MgCaLi₂Br₆ (space group R3)
functional: DFT-PBEsol
formation energy: -1.80 eV/atom

SrLaZn2Si2 (space group C2/m)
functional: DFT-r2SCAN
lattice constant a: 7.333 Å
lattice constant b: 4.237 Å
lattice constant c: 8.954 Å
density: 4.936 g/cm³
mean distance to the nearest neighbour: 2.730 Å
mean distance from Sr to its 12 nearest neighbours: 3.387 Å

ordered CaS₀.₅Se₀.₅ (space group R3̄m), -0.75% (0001) biaxial strain
functional: WC
volume: 23.6 Å³/atom

HgPbTe₂ (space group Pmn2₁), under 1 GPa pressure
functional: DFT-r2SCAN
lowest optical phonon at the zone centre (negative if imaginary): 21.78 cm⁻¹

ordered Hf₀.₅Ti₀.₅Ag (space group P4mm)
functional: r2SCAN-L
density of states within about 0.2 eV of the Fermi level: 0.591 states/eV per atom
mean Fermi velocity: 4.061 10⁵ m/s

Lu₂SrS₄ (space group Fd3̄m)
functional: DFT-PBEsol
shear modulus (Hill average): 9.41 GPa
Young's modulus (Hill average): 26.85 GPa
elastic constant C11: 64.12 GPa
elastic constant C12: 60.00 GPa
elastic constant C44: 22.44 GPa

Z-phase TaCrN (space group P4/nmm), -1.5% biaxial strain in the (001) plane
functional: DFT-PBEsol
remark: without LO-TO splitting
highest zone-center phonon frequency: 641 cm-1

Ga₄C₃ (space group R3̄m)
functional: GW (G0W0@r2SCAN)
theoretical smallest direct gap: 2.054 eV